r2SCAN run on orthorhombic Pd5MnSc2 in #55 finished: magnetization M = 0.6 μ_B/atom
r2SCAN+U run on orthorhombic VB4O7 in #63 finished: Curie-Weiss temperature θCW = -27 K
HSE06 run on triclinic CrIn2F6 in #2 finished: computed band gap Eg = 2.8 eV
r2SCAN+rVV10 run on monoclinic C15H18ClF2NO in #5 finished: energy above the convex hull = 225 meV/atom, atomization energy per atom = 4.67 eV per atom, density = 1.53 g cm⁻³
r2SCAN run on monoclinic BaScAs2O8 in #12 finished: occupation n_4p per As atom = 1.1, centre of gravity of the occupied As 4p states with respect to the top of the valence band = -4.42 eV, occupation n_2p per O atom = 5.0, centre of gravity of the occupied O 2p states with respect to the top of the valence band = -2.13 eV
r2SCAN run on orthorhombic AuRhLaCa in #38 finished: bulk modulus K = 67 GPa
r2SCAN+SOC run on trigonal Cs3HI2 in #164 finished: magnitude of the valence-band spin splitting = 0.00 meV, VB spin-splitting coefficient α = 0.00 eV Å, conduction-band spin splitting = 0.00 meV, spin-splitting parameter α of the conduction band = 0.00 eV Å
r2SCAN run on TiCu3 in Pmmn finished: unscreened intraband plasma energy = 3.81 eV, minimum unscreened plasma energy over polarizations = 3.16 eV, lowest-energy plasmon = 6.41 eV, solar absorptance of an opaque sample = 44 %, T_lum (film thickness 10 nm) = 26 %, energy width ΔE of the hyperbolic window = 0.00 eV
r2SCAN run on monoclinic Pd2Co3La8 in #12 finished: La–Co nearest-neighbor distance = 2.67 Å, La–Pd nearest-neighbor distance = 2.97 Å
r2SCAN run on tetragonal Al4CuNi15 in #123 finished: local magnetic moment on Cu = 0.07 μB
r2SCAN+rVV10 run on orthorhombic InRb2P in #38 finished: VB1–VB2 splitting = 0.79 eV
r2SCAN run on tetragonal AgPt2Zr in #123 finished: reflectivity (450 nm) = 50 %, reflectivity (550 nm) = 55 %, reflectivity (633 nm) = 48 %, reflectivity (650 nm) = 46 %